HgSO4 in Pmn21 | HSE06 | calculated direct gap Eg^dir: 3.81 eV
LiPtAl2 in Fm-3m | r2SCAN+rVV10 | calculated density: 7.74 g cm⁻³ | E_hull (compound itself excluded from the hull): -28 meV atom⁻¹ | cohesive energy of the solid: 4.67 eV atom⁻¹ | DOS at the Fermi level: 0.23 per eV per atom
CaSn(BO2)(BO3) in No. 1, non-spin-polarized | r2SCAN | calculated density: 3.33 g cm⁻³ | cohesive energy of the solid: 5.94 eV atom⁻¹
Y3Ni2PdTl3 in P-62m, interstitial H | r2SCAN | Eb of one added H atom: 0.88 eV | volume occupied by a single inserted H atom: 2.0 Å3 | H-induced change in net cell magnetic moment (one atom added): 0.00 μB